1. the gas-phase abstraction MoF6 + GeH3 → MoF5 + GeH3F: ωB97X-D3(BJ) first reactant's reacting Mo–F bond length 1.82 Å, Mayer bond order of the first reactant's reacting molybdenum–fluorine bond 0.97, net charge on the Mo atom in reactant 1 by Hirshfeld partitioning 1.15 e